PBE0-D3(BJ)//ωB97X-D3(BJ) run on the gas-phase dissociation AlH2(OMe) → AlH2 + OCH3 (remark: not checked against measurements) finished: dissociation energy at 0 K = 4.64 eV
r²SCAN run on amorphous oxide with a metal composition of In:Ga:Zn = 4:2:3, In atom (bonded to 6 O; 3.95 Å from the defect) at interstitial H (charge +1; as a hydroxyl; nearest metals In at 2.6 Å, In at 2.6 Å, In at 2.7 Å, Ga at 2.8 Å and In at 3.0 Å) (remark: not checked against measurements; a learned potential made the glass; without the cell's charged background, about 0.2 eV higher per unit of positive charge; with the core hole its sign may differ) finished: ΔEB(In 1s, initial state) with respect to the pristine-film In average = -0.43 eV, initial-state In 1s core-level binding energy shift relative to the same atom in the defect-free structure = 0.11 eV
LAK + Landauer transport run on bcc Mo(110) / 7.2 Cl atoms per nm² / hcp Ru(0001) junction, from bottom to top, interface supercell of 14:15 surface cells, strain no more than 1.4%, close-packed rows 11° off those of the crystal before (remark: the same calculation in r2SCAN missed its lab check on sharp joins of pure metals; an idealized interface; a lower structure may exist) finished: RA = 1.68 fΩ m², mean electron reflectance for upward incidence from the lower Mo = 63.6 %, average electron reflection coefficient, incident from the top Ru = 75.3 %, Landauer conductance per unit cross-sectional area = 0.4142 ×10¹⁵ S/m²
r2SCAN ΔSCF on r2SCAN+rVV10 geometries run on Mo(110) with half a monolayer of O adsorbed at three-fold hollows in a (2×1) pattern, O atom (in C8H8O2Ru; bonded to C, and to 2 Mo of the surface) of reacted tricarbonyl(1,3-cyclohexadiene)ruthenium (split into C8H8O2Ru (on Mo and O) and CO (on Mo)), areal coverage of 0.89 per square nanometer (remark: its lab check passed, but had no case like this; other products may be lower) finished: O 1s BE (vs. EF, one-point calibration to experiment) = 531.71 eV
r²SCAN run on amorphous In-Zn oxide (In:Zn = 1:2), O atom (bonded to 4 In; 3.68 Å from the defect) at interstitial H (charge -1; as a hydroxyl; nearest metals Zn at 2.3 Å, Zn at 2.4 Å, Zn at 2.5 Å, In at 2.8 Å and Zn at 3.0 Å) (remark: not checked against measurements; a learned potential made the glass; metals trap two of the electrons, and in HSE06 such forms are almost never as stable as charge +1; without the cell's charged background, about 0.2 eV higher per unit of positive charge; with the core hole its sign may differ) finished: ΔEB(O 1s, initial state) with respect to the pristine-film O average = -0.48 eV, initial-state O 1s core-level binding energy shift relative to the same atom in the defect-free structure = -0.04 eV
HSE06 ΔSCF on r2SCAN+rVV10 geometries run on β-Si3N4(0001) with 6.0 NH2 and 6.0 NH per nm², Zn atom (in C2H5Zn; bonded to C, and to 2 N of the surface) of the adsorbed product of the step N-H* + ZnEt2 → N-ZnEt* + C2H6, coverage 0.67 per nm² (remark: not checked against measurements; the product may have lower forms) finished: core-level Zn 2p3/2 binding-energy shift (relative to Zn bonded to 2 C in gaseous ZnEt2) = -3.04 eV
r2SCAN+rVV10 run on Ru(0001) + 1.0 Cl nm⁻² (terrace), etch step *RuO2 + *Cl → RuO2Cl(g) (the Ru is an adatom, and takes Cl from the terrace), 1.01 nm² slab cell (remark: not checked against measurements) finished: ΔE_reaction (product adsorbed, most stable form found) = 0.63 eV
LAK on r2SCAN geometries run on amorphous oxide of In and Zn in the atomic ratio 1:1, O atom (bonded to 3 In; 2.07 Å from the defect) at interstitial H (charge +1; as a hydroxyl; nearest metals Zn at 2.3 Å, Zn at 2.5 Å, In at 2.7 Å, Zn at 2.7 Å and In at 2.9 Å) (remark: such values missed their lab check; a learned potential made the glass; includes a lasting rearrangement of the glass) finished: ¹⁷O quadrupole coupling constant (C_Q) = 4.79 MHz
r2SCAN+rVV10 run on free-standing (0001) film of 6 cation layers cut from layered hexagonal (P63/mmc) GaN, hkl relative to a 3.3 Å × 3.3 Å × 4.7 Å cell, unpassivated (remark: this method missed its lab check) finished: cation interlayer relaxation Δd_1,2 vs. bulk (counted from the surface inward, top and bottom averaged) = -4.1 %, cation interlayer relaxation Δd_2,3 vs. bulk (counted from the surface inward, top and bottom averaged) = 0.9 %, cation interlayer relaxation Δd_3,4 vs. bulk (counted from the surface inward, top and bottom averaged) = -0.5 %
HSE run on diamond cubic Si (Fd-3m), Pd on Si's site, net spin 1 μB at charge +1 and 0 μB at charge 0 (remark: the spin is unsure; such values missed their lab check) finished: reorganization energy in charge state +1, from the optimized geometry of charge state 0 = 0.16 eV, SHR in charge state +1, from the geometry of charge state 0 = 13, energy of the effective phonon mode at charge +1, 1D configuration coordinate for the +1/0 transition = 13 meV, reorganization energy in charge state 0, from the optimized geometry of charge state +1 = 0.20 eV, SHR in charge state 0, from the geometry of charge state +1 = 11, energy of the effective phonon mode at charge 0, 1D configuration coordinate for the +1/0 transition = 18 meV
LAK + Boltzmann transport with a constant relaxation time run on B2 YRh (Pm-3m), r2SCAN structure (remark: the same calculation in r2SCAN missed its lab check on Hall coefficients for a constant mean free path; the mean Hall coefficient's sign depends on the scattering that is assumed) finished: ordinary Hall effect (OHE) coefficient at 295 K (weak field, negative for electrons) = 2.12 ×10⁻¹⁰ m³/C
DD-r2SCAN run on 3C-SiC (F-43m), Mo on Si's site, in its lowest form at each charge (remark: not checked against measurements) finished: defect relaxation volume in charge state +2 at EF = E_VBM = 5.0 Å³, V_rel (q = +2, EF = CBM) = 4.4 Å³, rate of change of the formation energy with equibiaxial tensile strain in (001), charge +2, Fermi level at the top of the valence band = -99 meV/%, strain derivative of the defect formation energy under uniaxial tension along [110], charge state +2, Fermi level at the VBM = -52 meV/%
B2GP-PLYP-D3(BJ)//ωB97X-D3(BJ) run on gas-phase ion-pair process e⁻ + Cu(OAc)₂ → Cu(OAc)⁺ + OAc⁻ + e⁻ (remark: not checked against measurements) finished: thermodynamic energy threshold E_thr at 0 K = 9.08 eV
transition-state theory with Eckart tunneling on PBE0-D3(BJ)//ωB97X-D3(BJ) run on protonolysis reaction MoCl₅ + CH₃CH(CH₃)OH → Mo(CH₃CH(CH₃)O)Cl₄ + HCl in the gas phase (remark: the same calculation in ωB97M-V missed its lab check on rates) finished: log10(k∞/cm³ molecule⁻¹ s⁻¹) at 100 °C = -14.5, log10(k∞/cm³ molecule⁻¹ s⁻¹) at 200 °C = -14.7, log10(k∞/cm³ molecule⁻¹ s⁻¹) at 300 °C = -14.9, log10(k∞/cm³ molecule⁻¹ s⁻¹) at 400 °C = -14.9
B2GP-PLYP-D3(BJ)//ωB97X-D3(BJ) run on the gas-phase dissociative electron attachment e⁻ + GaCpMe2 → GaCpMe⁻ (rearranged) + CH3 (remark: not checked against measurements) finished: thermodynamic energy threshold E_thr at 0 K = 1.46 eV
GGA-PBEsol run on titanium monosilicide (Pnma), Ti-site Co (Co_Ti) (remark: not checked against measurements; it's magnetic in only some functionals) finished: formation energy above that of the most favorable Co site, at the Ti-rich extreme where the formation energy of a native defect falls to zero = 3.94 eV, formation energy above that of the most favorable Co site, at the Si-rich extreme where the formation energy of a native defect falls to zero = 0.00 eV, ΔEf relative to the most stable Co site (midpoint chemical potentials) = 0.61 eV
ωB97M-V//r2SCAN+rVV10 run on LaF3(0001), reaction La* + 3 F* + TMEDA(g) → La vacancy + LaF3(TMEDA)(g) (TMEDA = tetramethylethylenediamine) at a top La atom (originally bonded to 9 F), 1.33 nm² cell (remark: not checked against measurements) finished: overall reaction energy per removed atom = 4.64 eV
r²SCAN run on trivalent Si center back-bonded to two Si atoms and one O atom near the Si(001)/HfO₂ interface, 0.6 Å into the Si from interface 2, the lower (001) face of Si against HfO2, total charge +1, reaction: Si-H → bare Si + H in a nearby bond (remark: one path at one site in one model; only H's modes are counted; the same calculation in HSE06 missed its lab check) finished: ΔE_ZPE‡ (forward, H) = -0.062 eV, zero-point correction to the forward migration or reaction barrier for ²H = -0.044 eV, zero-point correction to the reverse barrier with hydrogen = -0.058 eV, zero-point correction to the reverse barrier with deuterium = -0.041 eV, change in reaction energy due to zero-point energy, for hydrogen = -0.005 eV, ΔZPE of reaction for D = -0.003 eV
r2SCAN ΔSCF on HSE06 geometries run on HfO₂-on-GaN heterostructure with (0001) substrate orientation, O atom (bonded to 4 Hf at 2.07 to 2.28 Å; 4.8 Å into the amorphous HfO2 from the interface at the Ga face (0001) of GaN) in a stack (remark: atoms' shifts narrowly missed their lab check; one small model of the interface) finished: O 1s chemical shift from the average binding energy in the bulk-like region of the amorphous HfO₂ = 0.14 eV
r2SCAN with HSE06 band edges run on trigonal yttrium oxide fluoride, Y-site C (C_Y) (remark: a further charge may be stable; this method missed its lab check) finished: q_max (stable charge states) = 1 e, lowest thermodynamically stable charge state = -3 e
r²SCAN run on amorphous oxide with a metal composition of In:Ga:Zn = 2:1:1, O atom (bonded to 2 In and 1 Ga; 2.68 Å from the defect) at interstitial H (charge -1; as a hydroxyl; nearest metals In at 2.5 Å, Zn at 2.5 Å, In at 2.6 Å, In at 2.6 Å and Zn at 2.7 Å) (remark: such values missed their lab check; a learned potential made the glass; metals trap two of the electrons, and in HSE06 such forms are almost never as stable as charge +1) finished: ¹⁷O quadrupole coupling constant (C_Q) = 5.63 MHz, asymmetry parameter η of the electric field gradient tensor = 0.84
r²SCAN run on amorphous oxide with a metal composition of In:Ga:Zn = 1:1:4, In atom (bonded to 5 O; to 6 O without the defect; 2.42 Å from the defect) at an O vacancy (charge +2; the missing O was bonded to 2 In and 2 Zn; nearest metals Zn at 2.4 Å, In at 2.4 Å, In at 2.4 Å, Zn at 2.9 Å and Zn at 3.4 Å) (remark: such values missed their lab check, which had only other elements; a learned potential made the glass) finished: ¹¹⁵In quadrupole coupling C_Q (eQV_zz/h) = 342 MHz, asymmetry parameter η of the electric field gradient tensor = 0.29
B2GP-PLYP-D3(BJ)//ωB97X-D3(BJ) run on the gas-phase dissociative ionization e⁻ + tBuSH → (CH3)2CSH⁺ + CH3 + 2 e⁻, parent molecule: tert-butanethiol (remark: not checked against measurements) finished: thermodynamic energy threshold E_thr at 0 K = 9.81 eV
HSE run on monolayer penta-PdS₂ (free-standing) containing N_S (remark: such values missed their lab check) finished: E(0/-) - E_VBM = 2.21 eV, E_CBM - E(0/-) = -0.02 eV, (0/-1) charge transition level relative to the vacuum level = -4.00 eV